RPBE//rev-vdW-DF2 predicts that SiH2CH2CHCH2(ads) → CH2CHCH2(ads) + SiH2(ads) on δ-Ni2Si(100) with Ni termination, axes b < a < c has a forward barrier E_a,fwd, referenced to the adsorbed reactant of 1.20 eV.
PBEsol ΔSCF on r2SCAN geometries predicts that a fluorine–hydrogen defect pair (F_O–H_i) in monoclinic O2Zr (#14) (charge 0, on the O site with 3 Zr at 2.05 to 2.16 Å, atom: F with 3 Zr at 2.17 to 2.31 Å and 6 O at 2.54 to 2.81 Å, part of the defect) (remark: such values missed their lab check, which had only other elements) has a ΔE_B(F 1s) relative to F_O (q = +1) of -0.50 eV.
scalar-relativistic MP2 predicts that the Xe + Cs system (two neutral atoms in free space) (most stable electronic state found within the spin-unrestricted approach) (remark: unlike r2SCAN's) has a twice the total spin projection (2S_z) at 1.6 Å of 1.
harmonic transition-state theory on r2SCAN+rVV10//rev-vdW-DF2 gives the reaction BF2* → BF* + F* on Mo(110) (remark: the same calculation in rev-vdW-DF2 missed its lab check on barriers) a log10(k_f/s⁻¹) at 200 °C of 9.7, a log10(k_f/s⁻¹) at 300 °C of 10.2, a log10(k_f/s⁻¹) at 400 °C of 10.5 and a base-10 logarithm of the per-site reverse rate constant in s⁻¹ at 300 °C and unit coverages of 5.0.
rev-vdW-DF2 predicts that the reaction cyclo[C(C(C)(CH2))CHCC(C)CHCH]* → CH2C(C)C(CHC)CHCHCC* on Ru(10-11) has a length of the breaking C-C bond at the TS of 1.89 angstrom, a magnitude of the TS imaginary frequency with the slab atoms held fixed of 483 1/cm, a Bader charge on the adsorbate in the transition state (net) of -1.92 e and a ΔZPE‡ (forward) of -0.09 eV.
ωB97M-V//r2SCAN+rVV10 predicts that the reaction Sc(py)* + pyridine(g) → Sc(py)2* (py = pyridine) at a top Sc atom (originally bonded to 5 F) on fivefold site of ScF3(100) (surface unit cell of 1.62 nm²) (remark: not checked against measurements; a state may be metastable) has a ligand uptake energy (negative = exothermic) of -0.48 eV.
PBEsol on rescaled r2SCAN geometries predicts that a chlorine interstitial (Cl_i) in CTa (#225) (most stable site, Cl takes a site of C and pushes that atom out, Cl next to 6 C and 6 Ta, host C displaced off the lattice sites, Cl taken from HCl with release of H2) (remark: not checked against measurements; the small cell strains the interstitial, raising its energy) has an energy of solution ΔE_sol (ZPE not included) of 9.17 eV and a ZPE-corrected solution energy (ZPE from r2SCAN) of 9.18 eV.
PBEsol on r2SCAN geometries predicts that silver diffusion via vacancies in Si2W (#139) (at a Si lattice site with a paired Si vacancy, rich limits bounded by the pure elements or by spontaneously forming vacancies, no competing compounds included) (remark: the same calculation in r2SCAN missed its lab check; may not be converged with the cell's size; diffusion in real samples may be far faster) has a diffusion activation energy at the equilibrium vacancy concentration under W-rich conditions of 2.52 eV and a diffusion activation energy at the equilibrium vacancy concentration under Si-rich conditions of 3.19 eV.